Calculated properties

Hf4C2BiP [P-6m2, #187] was studied in DFT (r2SCAN), where its average volume of hafnium atoms by Bader partitioning equals 13.1 Å3, its average volume of carbon atoms by Bader partitioning equals 14.9 Å3, its average volume of bismuth atoms by Bader partitioning equals 29.6 Å3 and its average volume of phosphorus atoms by Bader partitioning equals 21.3 Å3.
Within DFT (r2SCAN), NiUS3 [Pnma, #62] is found to have an average Bader charge of Ni of 0.59 e, an average Bader charge of U of 2.14 e and an average Bader charge of S of -0.91 e.
CsSrPSe4 [P21/m, #11] was studied in r2SCAN+rVV10, where its average Bader charge of Cs equals 0.82 e, its average Bader charge of Sr equals 1.53 e, its average Bader charge of P equals 0.54 e and its average Bader charge of Se equals -0.72 e.
Within r2SCAN+rVV10, CoPdSe4 [P2/m] is found to have a Fermi-level density of states of 0.27 per eV per atom.
Within DFT (r2SCAN), SrIn4Ga2 [Cmmm] is found to have an unscreened Drude ħω_p of 5.87 eV, a minimum Drude plasma frequency over polarization directions of 5.46 eV, an energy of the lowest plasmon mode of 11.42 eV, a −Re(ε)/Im(ε) at a wavelength of 633 nm of 0.78, a total solar absorptance of an opaque surface of 24 % and a T_vis of a 10 nm film of 16 %.
Within DFT (r2SCAN), Y6AlS4 [Cmcm, #63] is found to have an absorptive part of the interband relative permittivity at 3 eV of 5.2 and an absorptive part of the interband relative permittivity at 5 eV of 4.4.
Within DFT (r2SCAN), Zr2AuAl [I4/mmm, #139] is found to have a magnitude of the Al quadrupole coupling constant of 11.5 MHz and a highest-frequency Al NQR line of 3.44 MHz.
Within r2SCAN+rVV10, SrCa2AgN [P4/mmm] is found to have a V/N of 24.5 Å³ per atom.
Within DFT (r2SCAN), SrLaRu2O6 [Pmn21] is found to have a first-neighbor distance r(Ru–O) of 2.00 Å, a first-neighbor distance r(La–O) of 2.39 Å and a first-neighbor distance r(Sr–O) of 2.45 Å.
Within DFT (r2SCAN), Sr2MgIn2 [C2/m, #12] is found to have a V/N of 33.0 Å³ per atom.
TaPd2Pt4 [C2/m, #12] was studied in DFT (r2SCAN), where its CIELAB lightness L* equals 81, its CIELAB red-green coordinate a* equals 2, its b* equals -2 and its C* equals 2.
NaBaUO4 [I4mm, #107] was studied in r2SCAN+U, where its magnitude of the Ba quadrupole coupling constant equals 75.1 MHz and its highest-frequency Ba NQR line equals 37.5 MHz.
Within hybrid DFT (HSE06), HgInBr [P4/nmm, #129] is found to have a computed E_g of 0.00 eV.
Within DFT (r2SCAN), LiCmP4O12 [C2/c, #15] is found to have a fully spin-polarised energy range at the top of the valence band of 0.95 eV and a spin splitting between the conduction band edges of 0.98 eV.
Within DFT (r2SCAN), Dion–Jacobson RbNdTa2O7 [P4/mmm, #123] is found to have an ab-plane hole mass of 1.9 mₑ.
Within r2SCAN+rVV10, MoSb [P4/nmm, #129] is found to have a V/N of 21.0 Å³ per atom.
Within DFT (r2SCAN), Sr2Pd6Sb3 [P-62m, #189] is found to have a reflectance trough wavelength of 490 nm and a R at the reflectance dip of 52 %.
Within r2SCAN+rVV10, Ba2SrB2S6 [C2/m, #12] is found to have a m*_h,b of 0.47 mₑ, a m_h* (2° from a) of 1.0 mₑ and a m_h at 2° to the (001) plane normal of 9.2 mₑ.
TlCrBr2F [P4/mmm, #123] was studied in r2SCAN+U+rVV10, where its electric field gradient V_zz at Tl equals 0.51 ×10²¹ V/m², its asymmetry parameter of the electric field gradient at Tl equals 0.00, its electric field gradient V_zz at Cr equals 4.62 ×10²¹ V/m², its asymmetry parameter of the electric field gradient at Cr equals 0.00, its magnitude of the Cr quadrupole coupling constant equals 16.8 MHz and its highest-frequency Cr NQR line equals 8.38 MHz.
Within r2SCAN+rVV10, In4As3P [Pmm2, #25] is found to have an In 5s electron count per atom (filled states) of 1.0, a VBM-referenced center of mass of the occupied In 5s partial DOS of -5.94 eV, an In 5p electron count per atom (filled states) of 1.7, an As 4s electron count per atom (filled states) of 1.5, a VBM-referenced center of mass of the occupied As 4s partial DOS of -10.61 eV and an As 4p electron count per atom (filled states) of 3.8.
Within DFT (r2SCAN), LaPd3Au2 [P6/mmm, #191] is found to have a worst-axis ρ_0λ of 27.0 ×10⁻¹⁶ Ω m².
Within DFT (r2SCAN), Mg6RhPt2 [P-3m1] is found to have an elastic constant C11 of 164 GPa, an elastic constant C12 of 71.3 GPa, an elastic constant C13 of 34.9 GPa, an elastic constant C33 of 170 GPa, an elastic constant C44 of 17.3 GPa and an elastic constant C14 of -17.6 GPa.
Within r2SCAN+U shifted to the HSE06 gap, SrLaVO4 [I4mm, #107] is found to have a computed E_onset − E_g of 1.25 eV, a direct absorption onset at α = 10 μm⁻¹ of 4.46 eV, an α_direct at λ = 589 nm of 0.027 per μm and a maximum theoretical PV efficiency for a 0.5-micrometer-thick absorber (direct absorption only) of 3.1 %.
Within r2SCAN+U, BaLa4Cr4TiO15 [Cmmm] is found to have a Ba 5p electron count per atom (filled states) of 5.9, a VBM-referenced center of mass of the occupied Ba 5p partial DOS of -11.46 eV, a La 5d electron count per atom (filled states) of 1.1, a VBM-referenced center of mass of the occupied La 5d partial DOS of -3.76 eV, a La 4f electron count per atom (filled states) of 0.2 and a VBM-referenced center of mass of the occupied La 4f partial DOS of -2.68 eV.
Within hybrid DFT (HSE06), Li3Tb2ErSe6 [C2/m, #12] (remark: 4f levels left out) is found to have a computed minimum direct band gap of 2.94 eV.
1T-tantalum carbosulfide was studied in r2SCAN+rVV10, where its width of the hyperbolic region equals 1.13 eV and its ⟨ε_2^inter⟩ (800–2500 nm) equals 16.
Within DFT (r2SCAN), CaPt2Ga2 [P4/nmm, #129] is found to have a Pt 5d electron count per atom (filled states) of 9.1, an occupied Pt 5d band center relative to the Fermi level of -3.74 eV, a Ga 4s electron count per atom (filled states) of 1.3, an occupied Ga 4s band center relative to the Fermi level of -6.89 eV, a Ga 4p electron count per atom (filled states) of 2.3 and an occupied Ga 4p band center relative to the Fermi level of -3.63 eV.
Within DFT (r2SCAN), Mg4RhZn3 [P4/mmm] is found to have a PDOS(E_F) of rhodium 4d orbitals per eV per atom of Rh of 0.40 and a PDOS(E_F) of zinc 3d orbitals per eV per atom of Zn of 0.004.
AsPoBr [P3m1, #156] was studied in r2SCAN+rVV10, where its ΔE(VB1–VB2) equals 1.15 eV.
MgNi2Ga2 [P-3m1, #164] was studied in DFT (r2SCAN), where its absorptive part of the interband relative permittivity at 3 eV equals 16 and its absorptive part of the interband relative permittivity at 5 eV equals 10.
Within DFT (r2SCAN), lithium tungsten oxide-IV is found to have a W 5d electron count per atom (filled states) of 3.1, a VBM-referenced center of mass of the occupied W 5d partial DOS of -3.90 eV, an O 2p electron count per atom (filled states) of 5.0 and a VBM-referenced center of mass of the occupied O 2p partial DOS of -2.05 eV.
Within r2SCAN+rVV10, Ba2GeAs2 [P21/c, #14] is found to have a hydrostatic pressure coefficient of the energy gap of -4.7 meV/GPa, a computed band-gap deformation potential dE_g/d ln V of 0.18 eV, a computed rate of change of the minimum vertical gap with the natural logarithm of volume of 0.29 eV and a hydrostatic bulk modulus of 38.9 GPa.